{"formula": "Zr6Sb2P", "sg": "P-62m, no. 189", "xc": "r2SCAN", "ε1 at 633 nm": -4.3, "imaginary permittivity ε″ at 633 nm": 27}
{"formula": "La2Pd3PtSn4", "sg": "P-4m2", "xc": "r2SCAN", "ε1 at 633 nm": -6.3, "imaginary permittivity ε″ at 633 nm": 14}
{"formula": "Pd6MgTe2", "sg": "P-62m, no. 189", "xc": "r2SCAN", "ε1 at 633 nm": 2.0, "imaginary permittivity ε″ at 633 nm": 25}
{"formula": "Ga8NiZr2", "sg": "P4/mmm, no. 123", "xc": "r2SCAN", "ε1 at 633 nm": -2.5, "imaginary permittivity ε″ at 633 nm": 20}
{"formula": "Cr2FeCo9", "sg": "P4/mmm", "xc": "r2SCAN", "ε1 at 633 nm": -8.5, "imaginary permittivity ε″ at 633 nm": 31}
{"formula": "MgNb2Ni9", "sg": "P4/mmm", "xc": "r2SCAN", "ε1 at 633 nm": 0.57, "imaginary permittivity ε″ at 633 nm": 43}
{"formula": "SnGaS3", "sg": "P21, no. 4", "xc": "r2SCAN+rVV10", "ε1 at 633 nm": 9.2, "imaginary permittivity ε″ at 633 nm": 0.50}
{"formula": "CuPt6W", "sg": "P4/mmm, no. 123", "xc": "r2SCAN", "ε1 at 633 nm": 1.5, "imaginary permittivity ε″ at 633 nm": 57}
{"formula": "GaNiLa", "sg": "Pnma, no. 62", "xc": "r2SCAN", "ε1 at 633 nm": 3.8, "imaginary permittivity ε″ at 633 nm": 22}
{"formula": "CaMg9Ni3", "sg": "C2/m", "xc": "r2SCAN", "ε1 at 633 nm": -11, "imaginary permittivity ε″ at 633 nm": 21}
{"formula": "CuIrSrSi2", "sg": "I-4m2, no. 119", "xc": "r2SCAN", "ε1 at 633 nm": -5.5, "imaginary permittivity ε″ at 633 nm": 6.3}
{"formula": "Mn12Nd", "sg": "I-4m2, no. 119", "xc": "r2SCAN", "ε1 at 633 nm": 2.5, "imaginary permittivity ε″ at 633 nm": 18}